Computed values

We ran optB86b-vdW on r2SCAN geometries on vacancy-assisted Ag migration in Ti2AlN in P63/mmc, hexagonal (substituting for Al, as a complex with a vacant Al site) (remark: not checked against measurements; activation energies built on it missed their lab check) and found that its migration barrier within the (001) plane is 0.72 eV and its peak energy of the highest impurity–vacancy exchange step, measured from the most strongly bound impurity–vacancy pair is 0.63 eV.
When Re migration by the interstitial mechanism in TiN in Fm-3m is calculated with RPBE on r2SCAN geometries (remark: not checked against measurements), the E_m (3D) is 1.22 eV and the solution energy at the highest saddle point, relative to bulk Re is 11.54 eV.